Simulation summary

According to r2SCAN+SOC, Al7Lu3 (Cmmm) has a calculated energy gap of 0.0 eV.
At the GW (G0W0@r2SCAN) level, CaBaGeS4 (P21/m) (-3% [100] uniaxial strain) shows a calculated energy gap of 4.3 eV.
According to SCAN0, RaPb2P2 (P-3m1) has a calculated energy gap of 1.1 eV.
At the optB88-vdW level, ZnCuRhY3Mg3 (P-62c) (applied [1-100]–[11-20] shear of +1.12%) shows a calculated energy gap of 0.0 eV.